First-principles data

We ran PBEsol on β-quartz silicon dioxide (+1.5% uniaxial strain along [1-100]) and found that its electron effective mass m* is 0.52 m0. When SiO2 (amorphous) is measured, the electron mass is 0.5 m_e (film, tunnelling effective mass, thermally grown thin oxide, Fowler-Nordheim tunnelling).
When SrCa3Zn2As4 (Amm2) is calculated with r2SCAN, the electron effective mass m* is 0.82 m0.
We ran PBEsol on Ga6AlP3As4 (No. 160) (+1% biaxial strain in the (0001) plane) and found that its electron effective mass m* is 0.16 m0.
We ran GLLB-SC on CdMg2ZnS3Se (Cm) (+1.2% biaxial strain in the (001) plane) and found that its electron effective mass m* is 0.23 m0.
We ran r2SCAN on 33R-SiC (R3m) (-1.5% uniaxial strain along [11-20]) and found that its electron effective mass m* is 0.46 m0. Measurements on unstrained SiC (phase not stated) find an electron mass of 0.6 m_e.
When nickel orthogermanate (No. 227) (-0.75% biaxial strain in the (001) plane) is calculated with mBJ, the electron effective mass m* is 0.43 m0.
We ran rev-vdW-DF2 on BaSnO2 (No. 99) and found that its electron effective mass m* is 0.42 m0.
When ordered ZnSn0.25Ge0.25Si0.5N2 (No. 1) (-2% uniaxial strain along [100]) is calculated with PBE, the electron effective mass m* is 0.22 m0.
When Mg3Zn5SSe7 (Pm) (+1.5% biaxial strain in the (010) plane) is calculated with PBE, the electron effective mass m* is 0.13 m0.
We ran PBE+D3(BJ) on HfPtS4 (P2/m) (-1.5% uniaxial strain along [100]) and found that its electron effective mass m* is 0.42 m0.
We ran PBEsol on a sheet of Sb2SeTe2 and found that its electron effective mass m* is 0.10 m0.
We ran PBEsol on a 2D sheet of bismuth(III) telluride (+1% uniaxial strain along a shortest lattice vector) and found that its electron effective mass m* is 0.09 m0.
When ordered Cd0.8Hg0.2Te (No. 44) is calculated with LDA, the electron effective mass m* is 0.03 m0.
When ZrSiC2 (P3m1) is calculated with rev-vdW-DF2 (remark: doubtful: the gap is so narrow that the bands may be inverted), the electron effective mass m* is 0.57 m0.
When ordered Cd0.25Zn0.75S0.5Se0.5 (No. 35) (+1.6% biaxial strain in the (100) plane) is calculated with PBEsol, the electron effective mass m* is 0.11 m0.
When ScGa2AlO6 (No. 8) (at 3 GPa) is calculated with PBE, the electron effective mass m* is 0.34 m0.